crystal; space group; method; result
Au4AgMg2Ba; R-3m, rhombohedral; DFT (r2SCAN); "Mg quadrupolar coupling magnitude 7.99 MHz; frequency of the uppermost Mg NQR line 2.40 MHz; electric field gradient Vzz at Ag 1.02 ×10²¹ V/m²; electric field gradient asymmetry η at the silver nucleus 0.00"
TiCdCs2S4; Fddd, orthorhombic; r²SCAN+rVV10; "S quadrupolar coupling magnitude 9.86 MHz; frequency of the uppermost S NQR line 4.98 MHz"
Ni7Sc4Ge6; Im-3m, cubic; DFT (r2SCAN); "Ge quadrupolar coupling magnitude 24.3 MHz; frequency of the uppermost Ge NQR line 4.05 MHz"
CaB3F12; P6_3/m, hexagonal; DFT (r2SCAN); "B quadrupolar coupling magnitude 0.296 MHz; frequency of the uppermost B NQR line 0.156 MHz"
MgCaSrCl6; P-31c, trigonal; r²SCAN+rVV10; "Ca quadrupolar coupling magnitude 0.819 MHz; frequency of the uppermost Ca NQR line 0.176 MHz; electric field gradient Vzz at Mg -0.032 ×10²¹ V/m²; electric field gradient asymmetry η at the magnesium nucleus 0.00; Mg quadrupolar coupling magnitude 0.155 MHz; frequency of the uppermost Mg NQR line 0.046 MHz"
SrLiRbCl4; P2_1/m, monoclinic; r²SCAN+rVV10; "Li quadrupolar coupling magnitude 0.040 MHz; frequency of the uppermost Li NQR line 0.020 MHz; electric field gradient Vzz at Sr 4.53 ×10²¹ V/m²; electric field gradient asymmetry η at the strontium nucleus 0.62; Sr quadrupolar coupling magnitude 33.4 MHz; frequency of the uppermost Sr NQR line 5.39 MHz"
PuK2Br2Cl4; C2/m, monoclinic; r²SCAN+U; "Br quadrupolar coupling magnitude 79.9 MHz; frequency of the uppermost Br NQR line 40.0 MHz; electric field gradient Vzz at Cl 4.20 ×10²¹ V/m²; electric field gradient asymmetry η at the chlorine nucleus 0.04; Cl quadrupolar coupling magnitude 8.29 MHz; frequency of the uppermost Cl NQR line 4.15 MHz"
InYSeS; P-6m2, hexagonal; r²SCAN+rVV10; "S quadrupolar coupling magnitude 1.46 MHz; frequency of the uppermost S NQR line 0.729 MHz"
TiHfSc; P-6m2, hexagonal; DFT (r2SCAN); "Hf quadrupolar coupling magnitude 1224 MHz; frequency of the uppermost Hf NQR line 262 MHz; electric field gradient Vzz at Ti -2.48 ×10²¹ V/m²; electric field gradient asymmetry η at the titanium nucleus 0.00; Ti quadrupolar coupling magnitude 14.8 MHz; frequency of the uppermost Ti NQR line 3.17 MHz"
VNb2S6; C2/m, monoclinic; r²SCAN+rVV10; "V quadrupolar coupling magnitude 3.81 MHz; frequency of the uppermost V NQR line 0.813 MHz"
Ni2MgSi; P6_3/mmc, hexagonal; DFT (r2SCAN); "Ni quadrupolar coupling magnitude 5.40 MHz; frequency of the uppermost Ni NQR line 2.70 MHz; electric field gradient Vzz at Si 6.04 ×10²¹ V/m²; electric field gradient asymmetry η at the silicon nucleus 0.00"
La2MgZn4Ga3; P-4m2; DFT (r2SCAN); "Mg quadrupolar coupling magnitude 5.61 MHz; frequency of the uppermost Mg NQR line 1.68 MHz"
MoMnSr2O6; P2_1/c, monoclinic; r²SCAN+U; "Mn quadrupolar coupling magnitude 3.60 MHz; frequency of the uppermost Mn NQR line 1.06 MHz; electric field gradient Vzz at Mo 0.70 ×10²¹ V/m²; electric field gradient asymmetry η at the molybdenum nucleus 0.62; Mo quadrupolar coupling magnitude 0.372 MHz; frequency of the uppermost Mo NQR line 0.105 MHz"
VAlEu3S7; P6_3, hexagonal; DFT (r2SCAN); "V quadrupolar coupling magnitude 2.02 MHz; frequency of the uppermost V NQR line 0.433 MHz"
CaSrLi4Si2O8; Pbcm, orthorhombic; DFT (r2SCAN); "Ca quadrupolar coupling magnitude 2.99 MHz; frequency of the uppermost Ca NQR line 0.637 MHz"
TlLiCsSb; R3m, rhombohedral; r²SCAN+rVV10; "Sb quadrupolar coupling magnitude 48.2 MHz; frequency of the uppermost Sb NQR line 14.4 MHz"